We ran LC-ωPBE on a Si dangling bond back-bonded to three C atoms near the interface of SiO$_{2}$ on the polar faces of 4H-SiC (model 3) (0.6 Å into the 4H-SiC from interface 1, the Si face, (0001), of 4H-SiC against SiO2, total charge 0, reaction: Si• + H2 → Si-H + H) (remark: one path at one site in one model; the released atom ends up bonded, not free; the reactants have a lower arrangement; the same calculation in HSE06 missed its lab check) and found that its energy change from the isolated neutral dangling bond and gaseous H$_{2}$ to the initial state is 0.26 eV.